Computed values

Q: What does r²SCAN give for mullite-type Bi2Ga2Al2O9?
A: The vibrational Helmholtz free energy at 50 K is 71 meV atom⁻¹, the vibrational Helmholtz free energy at 100 K is 70 meV atom⁻¹, the vibrational Helmholtz free energy at 200 K is 61 meV atom⁻¹, the vibrational Helmholtz free energy at 298 K is 45 meV atom⁻¹, the vibrational Helmholtz free energy at 600 K is -39 meV atom⁻¹ and the vibrational Helmholtz free energy at 1000 K is -205 meV atom⁻¹.

Q: What does r²SCAN give for CaSeO3 (P21/c)?
A: The heat capacity per unit mass at constant volume and 298 K is 0.580 J/(g K).

Q: What does r²SCAN give for defect chalcopyrite ZnAl2Se4?
A: The direction-averaged coefficient of linear thermal expansion (CLTE) at room temperature is 8.0 10⁻⁶/K, the average linear CTE (300–1000 K) is 8.6 10⁻⁶/K, the αL (full QHA, 300 K) is 8.2 10⁻⁶/K, the Gruneisen constant at room temperature is 0.68, the thermal pressure coefficient γV at room temperature is 1.1 MPa/K and the relative volume increase due to zero-point motion is 0.42 % of volume.

Q: What does r²SCAN give for UCo (I213)?
A: The minimum uranium–cobalt bond distance d_min is 2.58 angstrom.

Task: estimate the r2SCAN and r2SCAN+rVV10 result for ZrSnF6 (P2/c).
Answer: low-frequency dielectric constant 17.2

Q: What does PBEsol on HSE06 bands + spin-orbit coupling give for hole carriers in wurtzite InP?
A: The total density-of-states effective mass at room temperature is 0.66 m_0, the effective density of states (300 K) is 1.3 ×10¹⁹ per cm³, the S (model, 1e18 cm⁻³, 300 K) is 420 μV K⁻¹, the modeled maximum power factor at room temperature is 16 μW/(cm K²), the high-frequency dielectric constant is 9.30 and the εs is 12.0.

Q: What does r²SCAN give for NaTl2RhF6 (Fm-3m)?
A: The max. phonon frequency is 549 cm^-1, the highest zone-centre LO frequency is 549 cm^-1, the ⟨ωph⟩ is 215 cm^-1, the first-moment Debye temperature is 412 K, the largest phonon band gap is 204 cm^-1 and the vibrational energy at 0 K is 39.9 meV atom⁻¹.

Q: What does r2SCAN + spin-orbit coupling give for hole carriers in Ge3Te2Se (C2/m) (remark: The undoped crystal's own electrons and holes change the coefficient by 10 μV/K or more up to 10¹⁸ per cm³ at 300 K, up to 10¹⁹ at 600 K and up to 10²⁰ at 900 K, and the second set's often at heavier doping and lower temperature too. Those values hang on the gap, and on giving electrons and holes the same relaxation time. r2SCAN usually makes a gap too narrow. HSE06 gives these bands a gap of 0.31 eV)?
A: The maximum power factor divided by relaxation time at room temperature is 40 ×10¹⁰ W/(m K² s), the maximum power factor divided by relaxation time at 600 K is 98 ×10¹⁰ W/(m K² s) and the maximum power factor divided by relaxation time at 900 K is 150 ×10¹⁰ W/(m K² s).

Task: estimate the r2SCAN + spin-orbit coupling result for negative charge carriers (e⁻) in D022 TaAl3 (remark: The undoped crystal's own electrons and holes change the coefficient by 10 μV/K or more up to 10²¹ per cm³ at 300 K, up to 10²¹ at 600 K and up to 10²¹ at 900 K, and the second set's often at heavier doping and lower temperature too. Those values hang on the overlap, and on giving electrons and holes the same relaxation time. HSE06 gives these bands no gap).
Answer: maximum power factor divided by relaxation time at room temperature 2.9 ×10¹⁰ W/(m K² s), maximum power factor divided by relaxation time at 600 K 8.9 ×10¹⁰ W/(m K² s) and maximum power factor divided by relaxation time at 900 K 21 ×10¹⁰ W/(m K² s)

Q: What does r2SCAN + spin-orbit coupling give for La3SbO3 (C2/m) (remark: The undoped crystal's own electrons and holes change the coefficient by 10 μV/K or more up to 10¹⁸ per cm³ at 900 K, and the second set's often at heavier doping and lower temperature too. Those values hang on the gap, and on giving electrons and holes the same relaxation time. r2SCAN usually makes a gap too narrow. HSE06 gives these bands a gap of 1.26 eV)?
A: The intrinsic conductivity per unit relaxation time (σ/τ) along the best-conducting principal axis at T = 600 K is 0.0035 ×10¹⁸ per Ω m s, the intrinsic conductivity per unit relaxation time (σ/τ) along the best-conducting principal axis at T = 900 K is 0.16 ×10¹⁸ per Ω m s, the second-largest eigenvalue of the σ/τ tensor at zero doping and 600 K is 0.00055 ×10¹⁸ per Ω m s, the second-largest eigenvalue of the σ/τ tensor at zero doping and 900 K is 0.016 ×10¹⁸ per Ω m s, the lowest principal conductivity over scattering time at 600 K without doping is 0.00033 ×10¹⁸ per Ω m s and the lowest principal conductivity over scattering time at 900 K without doping is 0.011 ×10¹⁸ per Ω m s.

Q: What does r²SCAN give for CaMg2Au (Cmcm)?
A: The wavenumber shift per unit pressure of the highest-lying mode is 6.8 cm-1/GPa, the Grueneisen coefficient of the highest-lying vibrational mode is 1.25, the minimum mode Grüneisen parameter for frequencies at or above 50 cm-1 is 0.8 and the modulus of volume elasticity is 46 GPa.

Task: estimate the r2SCAN + spin-orbit coupling result for hole carriers in Y3BiO6 (R-3).
Answer: S (600 K, doping 1e+18 cm⁻³) 732 μV K⁻¹, S (600 K, doping 1e+19 cm⁻³) 534 μV K⁻¹, S (600 K, doping 1e+20 cm⁻³) 335 μV K⁻¹ and S (600 K, doping 1e+21 cm⁻³) 128 μV K⁻¹

Q: What does r²SCAN give for RbGe3NbO9 (P-6c2)?
A: The minimum germanium–oxygen bond distance d_min is 1.73 angstrom, the minimum niobium–oxygen bond distance d_min is 1.98 angstrom and the minimum rubidium–oxygen bond distance d_min is 3.01 angstrom.

Task: estimate the r2SCAN + spin-orbit coupling result for hole carriers in Nd2O2S (P-3m1).
Answer: S (600 K, doping 1e+18 cm⁻³) 679 μV K⁻¹, S (600 K, doping 1e+19 cm⁻³) 481 μV K⁻¹, S (600 K, doping 1e+20 cm⁻³) 289 μV K⁻¹ and S (600 K, doping 1e+21 cm⁻³) 122 μV K⁻¹

Task: estimate the r²SCAN result for ZnAl2SeS3 (P1).
Answer: mean force-constant self-term for Zn 103 N/m, mean force-constant self-term for Al 201 N/m, mean force-constant self-term for Se 149 N/m and mean force-constant self-term for S 158 N/m

Q: What does r²SCAN give for LiCl (P63mc)?
A: The conduction-band Fröhlich electron–phonon coupling constant is 2.21, the conduction-band polaron binding energy is 124 meV, the electron polaron mass is 0.81 m_0, the dimensionless Fröhlich hole–phonon coupling constant is 4.52, the hole polaron binding energy is 265 meV and the effective LO phonon energy ħω_LO is 55 meV.

Q: What does r²SCAN give for Rb3TaO4 (Pnma)?
A: The O a-axis RMS displacement at 298 K is 0.169 angstrom, the O rms displacement from equilibrium along b, ⟨u_b²⟩^(1/2), at 298 K is 0.165 angstrom and the u_rms,∥c(O, 298 K) is 0.173 angstrom.

Q: What does r2SCAN+rVV10 give for Ba6Te5S (C2/m) (at 300 K)?
A: The phonon frequency below which 50% of the heat is carried is 35 cm^-1 and the phonon frequency below which 90% of the heat is carried is 76 cm^-1.

Task: estimate the r2SCAN+rVV10 result for Ba2Bi2O2Te3 (C2/m) (at 600 K).
Answer: median group velocity of heat-carrying phonons along the direction of lowest thermal conductivity 0.99 km s⁻¹ and median relaxation time of heat-carrying phonons along the lowest-κ direction 7.9 ps

Q: What does r²SCAN give for MnAlGe (Pnma)?
A: The mean force-constant self-term for Mn is 113 N/m, the mean force-constant self-term for Al is 108 N/m and the mean force-constant self-term for Ge is 108 N/m.

Q: What does r2SCAN+rVV10 give for YSbSe3 (P21/m)?
A: The vibrational Helmholtz free energy at 50 K is 23 meV atom⁻¹, the vibrational Helmholtz free energy at 100 K is 17 meV atom⁻¹, the vibrational Helmholtz free energy at 200 K is -8 meV atom⁻¹, the vibrational Helmholtz free energy at 298 K is -44 meV atom⁻¹, the vibrational Helmholtz free energy at 600 K is -199 meV atom⁻¹ and the vibrational Helmholtz free energy at 1000 K is -464 meV atom⁻¹.

Q: What does r²SCAN give for CuInF6 (R-3) (at 600 K)?
A: The lattice thermal conductivity κL in the a direction is 3.1 W/mK, the lattice thermal conductivity along [010] is 3.1 W/mK and the lattice thermal conductivity along the c axis is 4.3 W/mK.

Task: estimate the r²SCAN result for Ir (P63/mmc).
Answer: ħω_ph at 50% of cumulative ρ(77 K) 17 meV

Task: estimate the r²SCAN result for LaF3 (P-3c1).
Answer: frequency of the most intense IR-active phonon 159 cm^-1, integrated intensity of the strongest infrared absorption band 271 km/mol, sum of infrared (IR) band intensities 1316 km/mol and highest longitudinal-optic (LO) polar mode frequency 452 cm^-1

Q: What does r²SCAN give for monoclinic Li2SnO3 (C2/c)?
A: The max. phonon frequency is 682 cm^-1, the highest zone-centre LO frequency is 682 cm^-1, the ⟨ωph⟩ is 349 cm^-1, the first-moment Debye temperature is 669 K, the largest phonon band gap is 0 cm^-1 and the vibrational energy at 0 K is 64.9 meV atom⁻¹.

Task: estimate the r²SCAN result for Ag2CuF6 (P21/c).
Answer: vibrational Helmholtz free energy at 50 K 42 meV atom⁻¹, vibrational Helmholtz free energy at 100 K 39 meV atom⁻¹, vibrational Helmholtz free energy at 200 K 23 meV atom⁻¹, vibrational Helmholtz free energy at 298 K -2 meV atom⁻¹, vibrational Helmholtz free energy at 600 K -120 meV atom⁻¹ and vibrational Helmholtz free energy at 1000 K -335 meV atom⁻¹

Task: estimate the r²SCAN result for chalcopyrite BeSiAs2 (remark: signs depend on the cell's orientation).
Answer: nonlinear optical coefficient d14 27.3 pm/V

Q: What does r²SCAN give for AgBiMo2O8 (I-4)?
A: The refractive index n⊥ for polarisation normal to c is 2.383 and the index of refraction for c-polarized light is 2.275.

Q: What does r²SCAN give for monoclinic La2SiO5 (at 600 K)?
A: The lattice thermal conductivity κL in the a direction is 1.5 W/mK, the lattice thermal conductivity along [010] is 1.4 W/mK and the lattice thermal conductivity along the c axis is 1.1 W/mK.

Task: estimate the r²SCAN result for ZnGa2O4 (Imma) (at 300 K).
Answer: third- to second-order force ratio F3/F2 in percent at classical thermal displacements 16, percentage of the inverse lifetime of heat-carrying phonons due to four-phonon collisions 6 and coherences' conductivity κC as a percentage of total lattice thermal conductivity 2

Task: estimate the r²SCAN result for LaCoAl4 (Pmma).
Answer: direction-averaged coefficient of linear thermal expansion (CLTE) at room temperature 10.6 10⁻⁶/K, average linear CTE (300–1000 K) 11.4 10⁻⁶/K, αL (full QHA, 300 K) 11.1 10⁻⁶/K, electronic contribution to the CTE 0.1 10⁻⁶/K, Gruneisen constant at room temperature 1.34 and thermal pressure coefficient γV at room temperature 2.7 MPa/K

Q: What does r2SCAN + spin-orbit coupling give for hole carriers in zinc-blende BP?
A: The maximum power factor divided by relaxation time at room temperature is 15 ×10¹⁰ W/(m K² s), the maximum power factor divided by relaxation time at 600 K is 41 ×10¹⁰ W/(m K² s) and the maximum power factor divided by relaxation time at 900 K is 73 ×10¹⁰ W/(m K² s).